Simulation summary

When the reaction PO* → O* + P* on Ru(0001) is calculated with harmonic transition-state theory on r2SCAN+rVV10//rev-vdW-DF2 (remark: the same calculation in rev-vdW-DF2 missed its lab check on barriers), the log10 of the forward rate constant in s⁻¹ at 200 °C is 3.5, the log10 of the forward rate constant in s⁻¹ at 300 °C is 5.1, the log10 of the forward rate constant in s⁻¹ at 400 °C is 6.2 and the log₁₀(k_−1/s⁻¹), reverse step, per site with θ = 1 for each reacting adsorbate, T = 300 °C is -2.5.

When the elementary step C2H2* → CHC* + H* on NiSi(111) (Ni/Si termination, Si precoverage 13.0 nm⁻²) (1.16 nm² cell) is calculated with harmonic transition-state theory on RPBE//rev-vdW-DF2, the log10 of the forward rate constant in s⁻¹ at 200 °C is -3.1, the log10 of the forward rate constant in s⁻¹ at 300 °C is -0.2, the log10 of the forward rate constant in s⁻¹ at 400 °C is 1.9, the log₁₀(k_−1/s⁻¹), reverse step, per site with θ = 1 for each reacting adsorbate, T = 300 °C is 3.5 and the reactive sticking coefficient at 300 °C (log10) is -3.3.

We ran harmonic transition-state theory on rev-vdW-DF2 on the surface reaction CH3NH2_ads → CH3_ads + NH2_ads over Mo(111) (remark: this method missed its lab check on barriers) and found that its log10 of the forward rate constant in s⁻¹ at 200 °C is -2.2, its log10 of the forward rate constant in s⁻¹ at 300 °C is 0.5, its log10 of the forward rate constant in s⁻¹ at 400 °C is 2.3, its log₁₀(k_−1/s⁻¹), reverse step, per site with θ = 1 for each reacting adsorbate, T = 300 °C is -8.9 and its reactive sticking coefficient at 300 °C (log10) is -5.1.

When the reaction N2H4* → NH2NH* + H* on Rh(111) precovered with 2.0 CH2CHCH2 per nm² (1.01 nm² cell) is calculated with harmonic transition-state theory on r2SCAN+rVV10//rev-vdW-DF2 (remark: the same calculation in rev-vdW-DF2 missed its lab check on clean surfaces' barriers; the slab's lower magnetic state isn't used), the log10 of the forward rate constant in s⁻¹ at 200 °C is 6.5, the log10 of the forward rate constant in s⁻¹ at 300 °C is 7.5, the log10 of the forward rate constant in s⁻¹ at 400 °C is 8.1 and the log₁₀(k_−1/s⁻¹), reverse step, per site with θ = 1 for each reacting adsorbate, T = 300 °C is 2.5.

We ran harmonic transition-state theory on r2SCAN+rVV10//rev-vdW-DF2 on the ring-opening step C6(ring, ad) → C6(chain, ad) at the Ir(211) surface (chain-C6: a chain of bare carbon atoms, ring-C6: a ring of bare carbon atoms) (remark: the same calculation in rev-vdW-DF2 missed its lab check on barriers) and found that its log10 of the forward rate constant in s⁻¹ at 200 °C is 4.6, its log10 of the forward rate constant in s⁻¹ at 300 °C is 6.1, its log10 of the forward rate constant in s⁻¹ at 400 °C is 7.2 and its log10 kb(300 °C) in s⁻¹, backward reaction is -7.9.